Calculated properties

Q: What does GGA-PBEsol give for a tellurium atom occupying a sulfur lattice site (TeS) in Zr$_2$S (P-3m1, #164) (1 in 9)?
A: The energy of substitution is 3.31 eV.

Q: What does r2SCAN+rVV10 give for PtTe$_2$ (P6$_3$mc, #186)?
A: The electronic density of states near the Fermi level (within about 0.2 eV) is 0.315 states/eV per atom.

Task: estimate the r²SCAN result for the (100) CdSeO$_4$ surface (Pmn2$_1$, #31) (13.1 Å film).
Answer: mean nearest-neighbor separation 1.751 Å, film thickness (nucleus to nucleus) 12.51 Å and shortest interatomic distance 1.641 Å

Task: estimate the r2SCAN+D3(BJ) result for a two-dimensional crystal of ScOI (C2/m, #12) (2 layers).
Answer: calculated minimum vertical band gap 2.406 eV

Q: What does GGA-PBEsol give for a platinum atom occupying an indium lattice site (PtIn) in zincblende InAs (1 in 16)?
A: The energy of substitution is 1.43 eV.

Q: What does HSE give for neutral antisite gallium on the magnesium sublattice (GaMg) (site 4 of 5) in Mg$_{14}$GaSn (P4/mmm, #123) (32-atom cell, from the pure elements) (remark: doubtful: it includes the strain energy of another functional's geometry)?
A: The formation energy E$_f$ is -0.15 eV.

Q: What does r²SCAN give for a neutral lanthanum vacancy (VLa) in rhombohedral LaGaO$_3$ (R-3c, #167) (30-atom cell)?
A: The total magnetic moment per cell is 3 μB and the largest atomic spin magnetic moment is 0.609 μB.

Q: What does vdW-DF-cx+U+SOC give for La$_3$O$_8$ (P-31m, #162)?
A: The electronic density of states near the Fermi level (within about 0.4 eV) is 1.613 states/eV per atom.

Task: estimate the SOGGA result for a neutral aluminum vacancy (VAl) (next to 8 Al and 6 Mn) in Mn$_3$Al$_4$ (I4/mmm, #139) (35-atom cell, Al-rich) (remark: doubtful: it includes the strain energy of another functional's geometry).
Answer: formation energy E$_f$ 2.12 eV

Task: estimate the BEEF-vdW result for the (100) surface of Pt3Au2Cu4 (C2/m) (12.0 Å film) (remark: doubtful: it includes the strain energy of another functional's geometry).
Answer: γ$_{surf}$ 1.45 J/m2

Q: What does GGA-PBEsol give for Sn$_5$SiC$_2$ (Pm, #6)?
A: The electronic density of states near the Fermi level (within about 0.4 eV) is 0.317 states/eV per atom.

Q: What does OFR2 give for manganese at the yttrium position in fergusonite yttrium niobate (C2/c, No. 15) (1 in 4)?
A: The total magnetic moment per cell is 4 μB and the largest atomic spin magnetic moment is 3.596 μB.